hexagonal Pt$_{2}$Ge(10$\bar{1}$0) on top of tetragonal ScVO$_{4}$(101)
functional: r²SCAN+rVV10
d$_{min}$ (film–substrate): 1.97 angstrom
interface dipole (ID): 0.884 eV

tetragonal TaMoN(001) on top of tetragonal OsAl$_{2}$(001)
functional: r²SCAN+rVV10
d$_{min}$ (film–substrate): 1.89 angstrom
interface dipole (ID): -0.494 eV

hexagonal Hf(0001) on top of rhombohedral KLaS$_{2}$(10$\bar{1}$4), coincidence cell 4
functional: r²SCAN+rVV10
d$_{min}$ (film–substrate): 2.57 angstrom
interface dipole (ID): 2.28 eV

cubic Cu(111) on top of hexagonal LaSeF(0001)
functional: r²SCAN+rVV10
d$_{min}$ (film–substrate): 2.39 angstrom
interface dipole (ID): 0.396 eV

hexagonal V$_{2}$GaC(0001) on top of orthorhombic GeAsSe(001)
functional: r²SCAN+rVV10
d$_{min}$ (film–substrate): 2.42 angstrom
interface dipole (ID): -0.0932 eV

hexagonal C(0001) on top of cubic AgI(110)
functional: r²SCAN+rVV10
d$_{min}$ (film–substrate): 3.56 angstrom
interface dipole (ID): -0.151 eV

hexagonal Ti(10$\bar{1}$0) on top of tetragonal Ba$_{2}$ZrO$_{4}$(001)
functional: r²SCAN+rVV10
d$_{min}$ (film–substrate): 1.94 angstrom
interface dipole (ID): 3.54 eV

orthorhombic NiB(010) on top of orthorhombic Sr$_{3}$Sn$_{2}$O$_{7}$(100)
functional: r²SCAN+rVV10
d$_{min}$ (film–substrate): 2.16 angstrom
interface dipole (ID): 2.53 eV